Computed values

- V2Te3Se (space group Pm): r²SCAN+rVV10 (remark: metallic, and in good metals electrons carry most of the heat) bulk over shear modulus 1.78, longitudinal sound speed 3.23 km/s, transverse sound speed 1.83 km/s, mean sound speed 2.04 km/s, Debye temperature 209 K, minimum lattice thermal conductivity 0.46 W/(m K)
- Cs3BS3 (space group P21/c, No. 14): r²SCAN+rVV10 mean electron effective mass 2.00 electron masses